Simulation summary

monoclinic HfO2 (space group P21/c), interstitial O next to interstitial O, charge +1, spin 1/2, about C1 symmetry, nucleus: O with 1 O at 1.37 Å and 3 Hf at 2.21 to 2.82 Å, part of the defect and with the most spin
functional: r2SCAN on HSE06 geometries
remark: the sign means little, as η is near 1
oxygen-17 quadrupole coupling constant (QCC): 13.4 MHz

α-quartz SiO2 (space group P3221), Al on Si's site next to a vacancy of O, charge 0, spin 1/2, about C1 symmetry, nucleus: O with 2 Si at 1.60 to 1.62 Å, 1.6 Å from the atom with the most spin, the higher in isotropic coupling's size of 2 such
functional: r2SCAN on HSE06 geometries
remark: this charge is never the stable one
oxygen-17 quadrupole coupling constant (QCC): -5.28 MHz
net spin within the atom's Voronoi cell: 0.057 electrons